Simulation summary

Crystal; Space group; System; Functional; Result
epsilon-HfH2; -; -; DFT (PBEsol); bulk modulus 157 GPa
BeZnS2; P3m1; +1% uniaxial strain along [0001]; DFT (PBEsol); "lattice constant a 3.586 Å; lattice constant c 6.014 Å; density 3.435 g/cm³; mean distance to the nearest neighbour 2.161 Å; shortest distance from Zn to its first shell of neighbours 2.274 Å; longest distance from Zn to its first shell of neighbours 2.313 Å"